Compound; Space group; System; Method; Remark; Calculated Eg (direct) [eV]; measured
Al1 N3 Sc2; P-3m1, trigonal; -; AM05; -; 1.769; -
Sc3Ga2AlN6; P3m1; -1.5% biaxial strain in the (0001) plane; hybrid DFT (HSE06); -; 3.809; -
24R-SiC; -; (0001) biaxial strain, ε∥ = +3.6%, ε⊥ = 0; GFN1-xTB (tight binding); -; 2.805; unstrained SiC (cubic, F-43m): smallest direct gap 6.0 eV (300 K)
Al1 As3 In2; I-4m2, tetragonal; -; hybrid DFT (HSE06); -; 0.850; -
Cs1 Li1 O6 Ta2; R3m, rhombohedral; -; DFT (r2SCAN); -; 3.163; -
Ga1 P1; R-3m, rhombohedral; +2% equibiaxial strain in (11-20); WC; -; 1.022; unstrained Ga1 P1 (phase not stated): smallest direct gap 2.76 eV (first direct optical transition)
TiO₂-II; Pbcn, orthorhombic; (010) biaxial strain, ε∥ = +3%, ε⊥ = 0; DFT-PBE; -; 2.278; unstrained TiO2 (anatase, I41/amd): smallest direct gap 3.5 eV
As1 Bi1 Ca2 K2; P4mm, tetragonal; -; DFT-PBEsol; -; 1.095; -
alpha-Ga2O3; R-3c; -1.2% biaxial strain in the (0001) plane; vdW-DF; -; 3.365; unstrained Ga2O3 (α (corundum), R-3c): smallest direct gap 5.3 eV
Ba2 O6 Sn1 Ti1; Pmm2, orthorhombic; +1.5% strain along the [001] axis, no transverse cell relaxation; DFT-PBE; -; 2.218; -
Al1 Ga1 O6 Sc2; P-6m2, hexagonal; -; GW (G0W0 from PBE); -; 5.531; -
PbTiN2; P3m1; -; hybrid DFT (HSE06); -; 1.085; -
Ga1 In3 O6; Pm, monoclinic; +2% [100] uniaxial strain; HSE06@PBE; -; 2.567; -
Pt1 Se2; -; atomically thin sheet, under an in-plane biaxial strain of +1.2%; hybrid DFT (HSE06); -; 1.951; -
Ge1 Sb4 Sn1 Te8; -; atomically thin sheet, uniaxially strained in-plane by +1.6%, normal to a shortest lattice vector, remaining dimensions unchanged; DFT-PBE; doubtful: the gap is so narrow that the bands may be crossed or inverted; 0.316; -
O5 Ta1 V1; Cmcm, orthorhombic; at p = 6 GPa; DFT (r2SCAN); -; 1.587; -